Computed values

Compound; Symmetry; Theory; Remark; Formation enthalpy [eV atom⁻¹]
Cs3TaSe3Te; Cmc21; HSE06 hybrid DFT; -; -1.21
Sc6O3N2; C2/m; SevenNet-l3i5 (machine-learned potential); -; -2.39
Ag2CdSiSe2Te2; Pm; GGA-PBEsol; -; -0.20
CaIn2GeCl6; R3; MS2; doubtful: it includes the strain energy of another functional's geometry; -1.29